Formula & Space group & Case & Functional & Result \\
\hline
Ru₂Co₃Cu₅ intermetallic & P-6m2, No. 187 & point defect Ag_Cu (site 1 of 3), Ag doping level: 20% & vdW-DF-cx & density of states within about 0.4 eV of the Fermi level 0.841 states/eV per atom; spin polarisation near the Fermi level -12.15 %; net spin moment of the cell 3.177 μB; largest spin moment on one atom 1.263 μB \\
MgIrP & P21/c & Fe substituting for Ir, 1 in 8 & mBEEF & density of states within about 0.4 eV of the Fermi level 0.270 states/eV per atom \\
MnPt₃Al₂ intermetallic & P4/mmm, No. 123 & - & mBEEF & density of states within about 0.4 eV of the Fermi level 0.308 states/eV per atom; largest spin moment on one atom 4.150 μB \\
FeIr₄Al₃ intermetallic & P4/mmm, No. 123 & neutral point defect V_Al (site 2 of 3), 32-site supercell & r2SCAN & density of states within about 0.4 eV of the Fermi level 0.166 states/eV per atom; spin polarisation near the Fermi level 29.64 %; net spin moment of the cell 17.72 μB; largest spin moment on one atom 3.471 μB \\
NbRh₃ intermetallic & Pm-3m, No. 221 & point defect Ca_Nb, Ca doping level: 25% & PBEsol & density of states within about 0.4 eV of the Fermi level 0.828 states/eV per atom \\
LaCu2O4 & I41/a & - & r2SCAN & density of states within about 0.4 eV of the Fermi level 0.221 states/eV per atom; spin polarisation near the Fermi level 77.41 %; largest spin moment on one atom 0.322 μB \\
Sc₆N₅ (scandium nitride) & C2/m, No. 12 & - & HSE06 & density of states within about 0.4 eV of the Fermi level 0.172 states/eV per atom \\
Mn₂PtNi₉ intermetallic & Cmmm, No. 65 & neutral point defect V_Ni (site 3 of 4), 24-site supercell & PBEsol & density of states within about 0.4 eV of the Fermi level 1.356 states/eV per atom; spin polarisation near the Fermi level -12.75 %; net spin moment of the cell 22.74 μB; largest spin moment on one atom 3.228 μB \\